Crystal & Symmetry & Theory & Result \\
\hline
cubic ErGa$_{3}$ & Pm$\bar{3}$m, No. 221 & r2SCAN & Er 5d partial density of states at the Fermi level per eV per Er atom 0.44; Ga 4s partial density of states at the Fermi level per eV per Ga atom 0.13; Ga 4p partial density of states at the Fermi level per eV per Ga atom 0.26 \\
Ba2Ga2Ge2P & C2/m & r2SCAN & Ba 5d partial density of states at the Fermi level per eV per Ba atom 0.19; Ga 4s partial density of states at the Fermi level per eV per Ga atom 0.097; Ga 4p partial density of states at the Fermi level per eV per Ga atom 0.16; Ge 4s partial density of states at the Fermi level per eV per Ge atom 0.038; Ge 4p partial density of states at the Fermi level per eV per Ge atom 0.17; P 3p partial density of states at the Fermi level per eV per P atom 0.050 \\
monoclinic Ti$_{4}$W & P2$_{1}$/m, No. 11 & r2SCAN & Ti 3d partial density of states at the Fermi level per eV per Ti atom 1.14; W 5d partial density of states at the Fermi level per eV per W atom 0.61 \\
orthorhombic In$_{5}$Sn$_{7}$ & Pmm2, No. 25 & r2SCAN & In 5s partial density of states at the Fermi level per eV per In atom 0.12; In 5p partial density of states at the Fermi level per eV per In atom 0.30; Sn 5s partial density of states at the Fermi level per eV per Sn atom 0.084; Sn 5p partial density of states at the Fermi level per eV per Sn atom 0.43 \\